DFT results

Compound	Case	Method	Remark	log₁₀ of the equilibrium fractional surface coverage of the undissociated molecule at 250 °C, reactions excluded
a-SiO2 slab with 4.1 surface OH per nm²	dimethylbis(methylcyclopentadienyl)hafnium adsorbed on a full inhibitor layer of acetic acid (bound by AcOH + OH* → C2H3O2* + H2O; 3.4 per nm²), less one molecule per cell,, 1.45 nm² cell, gas at 10 Pa	transition-state theory on rev-vdW-DF2//r2SCAN+rVV10	not checked against measurements; one patch of a glass that a learned potential made; the slab has a lower form; with estimated vibrations	-8.5